crystal & system & functional & remark & result \\
\hline
low-density amorphous InGaZnO4 (5.24 g/cm³) & Ga atom (bonded to 4 O; 3.50 Å from the defect) at an O vacancy (charge +2; the missing O was bonded to 1 In and 2 Ga; nearest metals Ga at 1.9 Å, Ga at 2.2 Å, In at 2.7 Å, Ga at 3.2 Å and Zn at 3.5 Å) & HSE06 on r2SCAN geometries & such values missed their lab check; a learned potential made the glass; the sign means little, as η is near 1 & ⁷¹Ga C_Q -27.6 MHz \\
amorphous Ga2O3 & Ga atom (bonded to 4 O; 3.79 Å from the defect) at interstitial H (charge -1; as a hydroxyl; nearest metals Ga at 2.3 Å, Ga at 2.5 Å, Ga at 2.6 Å, Ga at 2.9 Å and Ga at 3.2 Å) & HSE06 on r2SCAN geometries & such values missed their lab check; a learned potential made the glass; metals trap two of the electrons, and in HSE06 such forms are almost never as stable as charge +1; includes a lasting rearrangement of the glass & ⁷¹Ga C_Q -17.6 MHz \\
a-InGaO (In:Ga = 1:2) & Ga atom (bonded to 4 O; to 5 O without the defect; 3.85 Å from the defect) at an O vacancy holding two H (charge 0; as two H on metals; the missing O was bonded to 1 In and 2 Ga; nearest metals Ga at 1.9 Å, In at 2.4 Å, In at 3.1 Å, Ga at 3.3 Å and Ga at 3.4 Å) & HSE06 on r2SCAN geometries & such values missed their lab check; a learned potential made the glass; includes a lasting rearrangement of the glass & ⁷¹Ga C_Q -24.4 MHz \\
a-InGaO (In:Ga = 1:5) & Ga atom (bonded to 4 O; 3.40 Å from the defect) at interstitial H (charge +1; as a hydroxyl; nearest metals Ga at 2.4 Å, Ga at 2.5 Å, In at 2.5 Å, Ga at 2.8 Å and Ga at 2.9 Å) & r2SCAN & such values missed their lab check; a learned potential made the glass & ⁷¹Ga C_Q 21.6 MHz; asymmetry parameter of the nuclear quadrupole interaction 0.14 \\
a-InGaO (In:Ga = 3:1) & Ga atom (bonded to 4 O; to 5 O without the defect; 2.81 Å from the defect) at interstitial H (charge +1; as a hydroxyl; nearest metals In at 2.6 Å, In at 2.6 Å, Ga at 2.8 Å, In at 2.8 Å and In at 3.2 Å) & HSE06 on r2SCAN geometries & such values missed their lab check; a learned potential made the glass; includes a lasting rearrangement of the glass & ⁷¹Ga C_Q 27.0 MHz \\
amorphous In-Ga-Zn oxide (In:Ga:Zn = 2:1:1) & Ga atom (bonded to 5 O; 3.32 Å from the defect) at interstitial H (charge -1; as H on metal; nearest metals Zn at 1.7 Å, Zn at 1.8 Å, In at 2.1 Å, In at 3.1 Å and In at 3.3 Å) & LAK on r2SCAN geometries & such values missed their lab check; a learned potential made the glass; usually not the lowest form at this charge & ⁷¹Ga C_Q 11.0 MHz \\
a-InGaZnO (In:Ga:Zn = 3:1:2) & Ga atom (bonded to 4 O; 2.53 Å from the defect) at an O vacancy holding one H (charge -1; as H on metal; the missing O was bonded to 3 In; nearest metals In at 1.5 Å, In at 2.2 Å, Ga at 2.5 Å, In at 2.7 Å and In at 3.5 Å) & HSE06 on r2SCAN geometries & such values missed their lab check; a learned potential made the glass; it may ionize in a larger cell; metals trap two of the electrons, and in HSE06 such forms are almost never as stable as charge +1; includes a lasting rearrangement of the glass & ⁷¹Ga C_Q 29.1 MHz \\
a-InGaO (In:Ga = 1:1) & Ga atom (bonded to 4 O; to 5 O without the defect; 2.38 Å from the defect) at interstitial H (charge +1; as a hydroxyl; nearest metals Ga at 2.4 Å, In at 2.7 Å, In at 2.8 Å, Ga at 3.1 Å and Ga at 3.3 Å) & HSE06 on r2SCAN geometries & such values missed their lab check; a learned potential made the glass & ⁷¹Ga C_Q -15.8 MHz \\
a-InGaZnO (In:Ga:Zn = 2:2:1) & Ga atom (bonded to 5 O; 3.43 Å from the defect) at interstitial H (charge -1; as H on metal; nearest metals Zn at 1.6 Å, In at 2.3 Å, In at 2.6 Å, Ga at 3.4 Å and In at 3.6 Å) & LAK on r2SCAN geometries & such values missed their lab check; a learned potential made the glass; usually not the lowest form at this charge & ⁷¹Ga C_Q 19.8 MHz \\
amorphous In-Ga-Zn oxide (In:Ga:Zn = 1:4:1) & Ga atom (bonded to 5 O; 2.45 Å from the defect) at interstitial H (charge -1; as H on metal; nearest metals Ga at 1.6 Å, Ga at 2.5 Å, In at 2.7 Å, Ga at 2.9 Å and Ga at 3.4 Å) & HSE06 on r2SCAN geometries & such values missed their lab check; a learned potential made the glass; usually not the lowest form at this charge & ⁷¹Ga C_Q -20.0 MHz \\
a-InGaZnO (In:Ga:Zn = 1:3:2) & Ga atom (with a share of the trapped electrons; neighbours O at 1.88, 1.90 and 1.94 Å; nearest metal Ga at 2.51 Å; 1.44 Å from the defect) at an O vacancy (charge 0; the missing O was bonded to 1 In and 3 Ga; nearest metals Ga at 1.4 Å, Ga at 1.5 Å, Ga at 2.4 Å, In at 2.4 Å and Ga at 3.2 Å) & HSE06 on r2SCAN geometries & such values missed their lab check; a learned potential made the glass & ⁷¹Ga C_Q 21.6 MHz; asymmetry parameter of the nuclear quadrupole interaction 0.06 \\
a-GaZnO (Ga:Zn = 2:1) & Ga atom (bonded to 4 O at 1.82 to 1.89 Å), defect-free, melt-quenched sample 1 & HSE06 on r2SCAN geometries & such values missed their lab check; a learned potential made the glass; the sign means little, as η is near 1 & ⁷¹Ga C_Q 16.2 MHz \\